First-principles data

Q: What does DFT (PBEsol) give for orthorhombic ordered Sn0.5Si0.25Ge0.25O2 in No. 47?
A: The effective mass of electrons is 0.23 m_0.

Q: What does PBE+U give for cubic BaTiO3?
A: The effective mass of electrons is 0.67 m_0.
Experimentally, BaTiO3 (P4mm) has an electron mass of 6.5 m_e (n-type).

Task: estimate the DFT (PBE) result for orthorhombic ordered Ge0.5Si0.5O2 in No. 69.
Answer: effective mass of electrons 0.50 m_0

Q: What does DFT-LDA give for trigonal ordered Cd0.5Zn0.5S0.5Se0.5 in No. 156 (lattice parameters set to HgZnSSe values)?
A: The effective mass of electrons is 0.08 m_0.

Q: What does r2SCAN+D3(BJ) give for tetragonal Na4SrSe2F2 in No. 123?
A: The effective mass of electrons is 0.47 m_0.

Q: What does DFT-LDA give for CsCl-type CsH in Pm-3m?
A: The effective mass of electrons is 0.33 m_0.

Task: estimate the DFT (PBEsol) result for orthorhombic Ba2SrTi3O9 in No. 65 ((001) in-plane biaxial strain of -3%).
Answer: effective mass of electrons 0.55 m_0

Task: estimate the DFT (PBE) result for cubic perovskite CsSnF3.
Answer: effective mass of electrons 0.34 m_0

Task: estimate the DFT (PBEsol) result for orthorhombic MgHf2O5 in No. 63 (+1.5% [001] uniaxial strain).
Answer: effective mass of electrons 0.47 m_0

Task: estimate the DFT (PBEsol) result for trigonal ordered Cd0.5Zn0.5S0.75Se0.25 in No. 156.
Answer: effective mass of electrons 0.12 m_0

Task: estimate the r2SCAN meta-GGA result for tetragonal ordered SrHf0.5Ti0.5O3 in No. 83.
Answer: effective mass of electrons 0.71 m_0

Task: estimate the r2SCAN meta-GGA result for Hf3ZrO8 in P-4m2 (-1% biaxial strain in the (100) plane).
Answer: effective mass of electrons 1.02 m_0

Q: What does r2SCAN meta-GGA give for hexagonal NaAlSiO4 in No. 173?
A: The effective mass of electrons is 0.51 m_0.

Task: estimate the GFN1-xTB (tight binding) result for trigonal ordered WS0.75Se1.25 in No. 156 ((0001) in-plane biaxial strain of +2%).
Answer: effective mass of electrons 0.54 m_0

Task: estimate the PBE+D3(BJ) result for monoclinic Li8SrCdB4O12 in No. 10.
Answer: effective mass of electrons 0.72 m_0

Task: estimate the r2SCAN meta-GGA result for cubic NaI in No. 225.
Answer: effective mass of electrons 0.28 m_0

Q: What does LDA+U give for monoclinic Pb3Ti2SnO9 in No. 6 ((001) in-plane biaxial strain of +1.5%) (remark: doubtful)?
A: The effective mass of electrons is 0.89 m_0.

Task: estimate the DFT-LDA result for tetragonal ordered Li3OCl0.5Br0.5 in No. 123 ((001) in-plane biaxial strain of +1%).
Answer: effective mass of electrons 0.41 m_0

Q: What does r2SCAN+D3(BJ) give for monoclinic ordered MoSe0.75S1.25 in No. 8 (-3.6% biaxial (100) strain at constant perpendicular cell length) (remark: doubtful)?
A: The effective mass of electrons is 0.47 m_0.

Q: What does RPBE give for MgCdSnGeO6 in R3 (+2% uniaxial strain along [1-100])?
A: The effective mass of electrons is 0.24 m_0.

Q: What does r2SCAN meta-GGA give for monoclinic Cd3HgZn2S6 in No. 8 (ε = +2.4% along [100], all other strain components zero)?
A: The effective mass of electrons is 0.14 m_0.

Q: What does WC give for YAlN2 in P3m1?
A: The effective mass of electrons is 0.29 m_0.

Q: What does r2SCAN meta-GGA give for tetragonal ordered Mg0.5Cd0.25Zn0.25O in No. 123?
A: The effective mass of electrons is 0.24 m_0.

Q: What does GFN1-xTB (tight binding) give for trigonal ordered MoS1.5Se0.5 in No. 156 ((0001) in-plane biaxial strain of +3%) (remark: doubtful: it relaxed to a cell whose proportions differ from the given one's by over 8%)?
A: The effective mass of electrons is 0.80 m_0.